DFT results

We ran r²SCAN on NdCr(BO3)2 (R-3) and found that its K_0 is 168 GPa.
We ran anisotropic Eliashberg theory in r2SCAN on Ti₄NbC₃N₂ (#139) and found that its anisotropic Eliashberg T_c (r2SCAN, with any spin-orbit correction) is 8.6 K.
When a (011) slab of MgGa₄Se₇ (magnesium gallium selenide) (#44) is calculated with r²SCAN, the surface energy per unit area is 0.4 J m-2.
When Sr₄Ga₈Ge₁₅ (strontium gallium germanide) (#146) (temperature: 300) is calculated with r2SCAN+rVV10, the κ_L along the highest-κ direction at room temperature (r2SCAN, BTE) is 0.55 W m⁻¹ K⁻¹, the average lattice thermal conductivity κ_L at room temperature without isotope scattering (Boltzmann transport equation, r2SCAN) is 0.51 W m⁻¹ K⁻¹, the four-phonon (4ph) share of scattering among the phonons responsible for heat transport at room temperature from the Peierls–Boltzmann equation in r2SCAN is 15.9 %, the MFP below which phonons contribute 50% of κ_lat at room temperature (r²SCAN, BTE) is 3.2 nm, the lattice thermal conductivity along the a axis at room temperature from the Boltzmann transport equation with r2SCAN is 0.49 W m⁻¹ K⁻¹ and the b-axis lattice thermal conductivity at room temperature from the Boltzmann transport equation with r2SCAN is 0.49 W m⁻¹ K⁻¹. In the lab, Sr4Ga8Ge15 (type-I clathrate, Pm-3n) shows a thermal conductivity of 1 W/(m K) (298 K).
We ran HSE on Sr₄Si₄C₃ (#4) (temperature: 300) and found that its HSE06 BTE lattice thermal conductivity κ_L in the best-conducting direction at room temperature is 1.05 W m⁻¹ K⁻¹, its orientation-averaged phonon thermal conductivity at room temperature excluding phonon-isotope scattering (BTE with the HSE06 hybrid functional) is 0.74 W m⁻¹ K⁻¹, its fractional four-phonon scattering rate Γ_4/Γ_tot of heat-carrying phonons at room temperature from the HSE06 Boltzmann transport equation (BTE) is 15.6 %, its MFP below which phonons contribute 50% of κ_lat at room temperature (HSE06, BTE) is 9.7 nm, its κ_L along a at room temperature (HSE06, BTE) is 1.05 W m⁻¹ K⁻¹ and its HSE06-BTE κ_l ∥ b at room temperature is 0.58 W m⁻¹ K⁻¹.
We ran r2SCAN+rVV10 on In₂SiCl₆ (#225) and found that its ΔE_f is -1.2 eV atom⁻¹.
When Li₂AlC (lithium aluminum carbide) (#160) is calculated with r²SCAN, the calculated band gap E_g is 0.0 eV.
We ran TASK on KNa₁₁Al₄F₂₄ (potassium sodium aluminum fluoride) (#146) and found that its calculated band gap E_g is 10.9 eV.
We ran r²SCAN on Fe₄CoCu intermetallic (#156) and found that its highest magnetic moment on any atom is 2.94 Bohr magnetons, its μ_0M is 2.12 T, its absolute value of the spin polarization at E_F is 53 % and its energy gain of the FM state over the most stable alternative spin configuration is 82 meV per magnetic atom.
When Y2Pt2O7 (Fd-3m) (temperature: 300) is calculated with Boltzmann equation in PET-MAD, on a structure that the potential relaxed and DFT didn't, the coherence fraction κ_C/κ_L at room temperature (MLIP, BTE) is 2.67 %, the relative contribution of four-phonon processes to the scattering of heat-carrying modes at room temperature, from the Boltzmann transport equation with a machine-learned potential is 4.3 %, the MLIP-BTE mean free path Λ_50 at 50% thermal conductivity accumulation at room temperature is 177.1 nm, the phonon thermal conductivity along a at room temperature from the BTE with MLIP force constants is 21.22 W m⁻¹ K⁻¹, the MLIP-BTE κ_l ∥ b at room temperature is 21.22 W m⁻¹ K⁻¹ and the MLIP-based BTE lattice thermal conductivity along c at room temperature is 21.22 W m⁻¹ K⁻¹.
We ran Boltzmann equation in the hybrid HSE06 on Sn2Ge3PI (Fdd2) (temperature: 300) (remark: k-mesh untested) and found that its average κ_L at room temperature (HSE06, BTE) is 1.13 W m⁻¹ K⁻¹, its lowest directional lattice thermal conductivity at room temperature from the Boltzmann transport equation with HSE06 is 0.78 W m⁻¹ K⁻¹ and its ratio of largest to smallest principal lattice thermal conductivity at room temperature from the phonon Boltzmann equation at the HSE06 level is 1.81.
When W3O6(P2O7) (P-62m) is calculated with GGA-PBEsol, the net transport spin polarization along the majority-spin direction is 0.00 % and the ω_p,max/ω_p,mid is 8.7.
When Pd₂Se₂S (#59) is calculated with r2SCAN+rVV10, the K_0 is 37 GPa.
We ran r²SCAN on Cu₃SeS₂ (#36) and found that its square root of the Fermi-surface average of v_F² is 4.36 10⁵ m/s, its Drude plasma frequency for E ∥ a is 4.45 eV, its plasma frequency along the b axis is 4.36 eV and its c-axis plasma frequency is 4.77 eV.
When Mg₇Ge₂Bi₂ (#166) is calculated with HSE, the net magnetic moment μ is 0.0 μB/atom.
We ran GGA-PBEsol on Fe₅Co₆Al intermetallic (#71) and found that its mean spin polarisation of the phonon-limited current is 93 %, its phonon-limited current spin polarization P, maximized over direction is 95 %, its unsigned mean current spin polarisation with phonon scattering alone is 93 % and its smallest principal value of the phonon-limited resistivity tensor at room temperature is 3.27 μΩ-cm.
We ran r²SCAN on a (109) slab of Ta₉Co₈CuGa₂Ge₇ (#119) (no spin) (remark: may be polar) and found that its surface energy per unit area is 2.5 J m-2.
We ran Boltzmann equation in PET-MAD, on a structure that the potential relaxed and DFT didn't on AgSbO₃ (#216) (temperature: 300) and found that its isotropic average of the lattice thermal conductivity κ_l at room temperature from MLP-based BTE calculations is 1.70 W m⁻¹ K⁻¹, its lattice thermal conductivity along the most conductive direction at room temperature from the Boltzmann transport equation with a machine-learned potential is 1.70 W m⁻¹ K⁻¹, its phonon thermal conductivity κ_ph in the direction where it is lowest, from the Boltzmann equation with an ML potential at room temperature is 1.70 W m⁻¹ K⁻¹, its ratio of maximum to minimum directional lattice thermal conductivity at room temperature from the Boltzmann transport equation with a machine learning interatomic potential is 1.00, its direction-averaged LTC in the isotopically pure limit at room temperature (MLP-based phonon BTE) is 1.71 W m⁻¹ K⁻¹ and its mean relative phonon linewidth at room temperature (BTE, machine-learning potential) is 5.21 %.
We ran G0W0@r2SCAN, with spin-orbit coupling where it matters, averaged at 300 K, over all directions on sillenite-type Bi₁₂TiO₂₀ and found that its average electron effective mass m_e* from G0W0 is 1.00 mₑ.
We ran HSE on SnTa₂TeO₁₀ (#1) (temperature: 300) and found that its HSE06 BTE lattice thermal conductivity κ_L in the best-conducting direction at room temperature is 14.69 W m⁻¹ K⁻¹, its orientation-averaged phonon thermal conductivity at room temperature excluding phonon-isotope scattering (BTE with the HSE06 hybrid functional) is 11.65 W m⁻¹ K⁻¹, its fractional four-phonon scattering rate Γ_4/Γ_tot of heat-carrying phonons at room temperature from the HSE06 Boltzmann transport equation (BTE) is 3.0 %, its MFP below which phonons contribute 50% of κ_lat at room temperature (HSE06, BTE) is 77.1 nm, its κ_L along a at room temperature (HSE06, BTE) is 9.93 W m⁻¹ K⁻¹ and its HSE06-BTE κ_l ∥ b at room temperature is 9.68 W m⁻¹ K⁻¹.
We ran r²SCAN on Sr3SnO4 (I-43m) and found that its net magnetic moment μ is 0.0 μB/atom.
When TiNbO₄ (titanium niobium oxide) (#4) is calculated with r2SCAN+U, the net magnetic moment μ is 0.2 μB/atom.
When SrMgIr₂O₆ (strontium magnesium iridium oxide) (#162) is calculated with r²SCAN, the density is 7.16 g/cm^3, the energy above the lowest-energy combination of other phases is 130 meV/atom and the cohesive energy (E_coh) is 5.15 eV atom⁻¹.
When Bi₂NiO₄ (bismuth nickel oxide) (#130) (temperature: 300) is calculated with Boltzmann equation in r2SCAN+U, the κ_l,avg (300 K, phonon BTE, r2SCAN+U) is 6.12 W m⁻¹ K⁻¹, the smallest principal value of the lattice thermal conductivity tensor at room temperature from the Boltzmann transport equation with r²SCAN+U is 5.97 W m⁻¹ K⁻¹, the lattice thermal conductivity anisotropy κ_max/κ_min at room temperature (r2SCAN+U, BTE) is 1.08, the mean fractional linewidth ⟨Γ/ω⟩ at room temperature from the r2SCAN+U phonon Boltzmann equation is 1.95 % and the κ_C/(κ_P + κ_C) at room temperature (r2SCAN+U phonon BTE) is 5.35 %.
We ran r2SCAN+rVV10 on HgMo₂Te₄ (mercury molybdenum telluride) (#164) and found that its ΔE_f is -0.2 eV atom⁻¹.
We ran r2SCAN+D4, with independent particles on MgHfTe₂Br₂ (#164) (gap: HSE06, wavelength: 193, period: 100, width: 30, height: 150) and found that its index of refraction of the film at 193 nm is 2.09 and its film extinction coefficient at 193 nm is 1.06.
We ran r²SCAN on Os2GeSi2 (Pbcn) and found that its density is 11.69 g/cm^3, its energy above the lowest-energy combination of other phases is -13 meV/atom and its cohesive energy (E_coh) is 6.22 eV atom⁻¹.
We ran r²SCAN on TlV3O8 (P21/m) and found that its ΔE_f is -2.3 eV atom⁻¹.
When FeTi₄Ge₂TaO₁₆ (#12) is calculated with r2SCAN+U, the ΔE_f is -2.8 eV atom⁻¹.
When Ti6Si2B (P-62m) (spin-orbit: if heavy) is calculated with anisotropic Eliashberg theory in r2SCAN, the anisotropic Eliashberg T_c (r2SCAN, with any spin-orbit correction) is 0.0 K.
We ran r²SCAN on Hg3In2 (I-43d) and found that its ratio of the second-largest to the largest principal plasma energy is 1, its fraction of incident solar radiation absorbed by a flat surface is 21 %, its light transmittance τ_v of a layer of thickness 10 nm under daylight illumination is 20 %, its plasmonic figure of merit −ε′/ε″ at 633 nm is 1.09, its reflectance R at λ = 633 nm is 77 % and its reflectivity difference ΔR between polarisations at λ = 633 nm is 0 points.
We ran r²SCAN on a (011̄2) slab of Co₃Sn₃Ge₃IrTe₆ (#148) (no spin) (remark: may be polar) and found that its surface energy per unit area is 0.9 J m-2.